Sn3Ge2Si (P3m1) was studied in GFN1-xTB (tight binding), where its bulk elastic modulus equals 68 GPa. Within r2SCAN+rVV10, ordered Si0.5Sn0.5 (Cm) is found to have a density of states N(E) averaged over approximately EF ± 0.4 eV of 0.094 states/eV per atom. Ga2In2N2AsP (Pm) was studied in GGA-PBE, where its calculated occupied-unoccupied gap equals 0.000 eV. Within rev-vdW-DF2, neutral interstitial Ge (Ge_i) in ordered Sn0.25Ge0.75 (P-4m2) (32-atom supercell, Ge-rich conditions) (remark: doubtful: it includes the strain energy of another functional's geometry) is found to have a defect formation energy of 2.76 eV. Within rev-vdW-DF2, a neutral B vacancy in BN (Fmm2) (24-atom cell) (remark: doubtful: the moment doesn't fit the electron count, so bands are partly filled on this k-mesh) is found to have a net spin magnetic moment per cell of 2.5 μB and a highest spin moment of any atom of 0.574 μB. Within GGA-PBE, Hg3Zn2Te5 (Imm2) is found to have an E_f of -0.27 eV per atom. The (11-20) surface plane of NiPdCo2 (R-3m) (film 3.8 angstroms in thickness) was studied in GGA-PBEsol, where its calculated band gap equals 0.00 eV. The (100) surface plane of NbTaHfC3 (Imm2) (film 9.5 angstroms in thickness) was studied in r²SCAN, where its electron work function equals 3.72 eV. An isolated sheet of ordered MoSe0.5Te1.5 (P21/m) (1 ML) was studied in rev-vdW-DF2, where its calculated band gap equals 1.17 eV. A neutral Mo monovacancy (V_Mo) in Pb2MoHfS4 (P-6m2) (32-atom host supercell) was studied in GGA-PBEsol, where its density of states N(E) averaged over approximately EF ± 0.4 eV equals 0.521 states/eV per atom. Within LDA, an isolated sheet of P is found to have an IP of 6.34 eV. Within GGA-PBEsol, ordered CuCl0.5Br0.5 (Pmc21) is found to have a cell parameter a of 3.836 Å, a unit-cell parameter b of 6.615 Å, a unit-cell edge length c of 6.347 Å, a theoretical density of 5.000 g/cm^3, an avg. NN distance rNN of 2.315 Å and a minimum atomic pair distance r_min of 2.275 Å. Sn2CdCaO6 (R3) was studied in HSEsol, where its calculated band gap equals 3.15 eV. Within PET-OMAD-S+D3(BJ) (machine-learned potential), neutral interstitial Hf (Hf_i) in SnHfS2Se2 (Pm) (24-atom simulation cell, with respect to the elemental phases) is found to have a defect formation energy of -3.06 eV. Within r2SCAN+rVV10, the (100) surface plane of D022 Pd3Ta (I4/mmm) (film 7.9 angstroms in thickness) (remark: doubtful: it includes the strain energy of another functional's geometry) is found to have a surface energy γ of 2.61 J/m². Within LDA, a (001) film of Fe3Ni2 (about 13 Å thick ({100} on the underlying tetragonal axes), with Co for the outermost Ni) is found to have a net magnetization of 1.82 μB/atom. Within GGA-PBE, the (010) surface of HfTiO4 (P21/m) (3.6 Å film) is found to have an IP of 7.81 eV. The (001) surface plane of pyrite-type RuS2 (Pa-3) (film 11.2 angstroms in thickness) was studied in r²SCAN, where its surface energy γ equals 1.26 J/m². Within GGA-PBE, the (100) surface plane of Si2CGe (Pmn21) (film 5.0 angstroms in thickness) is found to have an electron work function of 4.92 eV. W at the Nb position (W_Nb) (next to 4 C and 1 N) in Cr2Nb2CN (P4mm) (substituted fraction x = 1/8) was studied in r²SCAN, where its energy of substitution equals 1.13 eV. The (100) surface plane of AlAg3 (I4/mmm) (film 8.0 angstroms in thickness) was studied in WC (remark: doubtful: it includes the strain energy of another functional's geometry), where its surface energy γ equals 1.22 J/m². A (110)-oriented film of GaPt (thickness ~10 Å, Mg replacing the outermost Ga atoms) was studied in GGA-PBEsol, where its calculated band gap equals 0.00 eV. ordered Hf0.5Ti0.5 (C2) was studied in GGA-PBEsol, where its cell parameter a equals 9.431 Å, its unit-cell parameter b equals 5.154 Å, its unit-cell edge length c equals 5.658 Å, its theoretical density equals 9.835 g/cm^3, its avg. NN distance rNN equals 2.860 Å and its β (conventional cell) equals 123.5 degrees. Within HSE06@PBE, the (010) surface plane of Ga2AlIn3P3As3 (Cm) (film 12.2 angstroms in thickness) is found to have an IP of 5.38 eV. Within GGA-PBE, CuNi5 (Cm) is found to have a net magnetization of 0.46 μB/atom. Within PW91, Si6CN7 (P1) (intermediate defect pair) is found to have a highest spin moment of any atom of 0.586 μB. Within GGA-PBEsol, the (100) surface plane of t-HfO2 (film 12.4 angstroms in thickness) is found to have an IP of 5.44 eV. Al2Cu (Cmmm) was studied in GGA-PBEsol, where its density of states N(E) averaged over approximately EF ± 0.4 eV equals 0.350 states/eV per atom. Within GGA-PBE, Si2GeN4 (P21/m) is found to have a Voigt–Reuss–Hill shear modulus of 103.3 GPa, a polycrystalline Young's modulus (Hill) of 266.9 GPa and a mixing energy relative to Ge3N4 and Si3N4 in the P63/m structure of 8.689 meV atom⁻¹. Within revTPSS, Sn2SiHfO8 (Pmmm) (remark: doubtful: it includes the strain energy of another functional's geometry) is found to have a mixing energy relative to Sn3HfO8 and Si3HfO8 in the Pmmm structure of 90.46 meV atom⁻¹. Within r²SCAN, a neutral Ga monovacancy (V_Ga) (site 4 of 4) in Al2Ga4N5P (P3m1) (36-atom host supercell) (remark: doubtful) is found to have a density of states N(E) averaged over approximately EF ± 0.4 eV of 0.179 states/eV per atom. Within HSE06@PBE, As at the Bi position (As_Bi) in a sheet of BiSbSe3 (substituted fraction x = 1/7) is found to have an E_vac − E_CBM of 4.73 eV.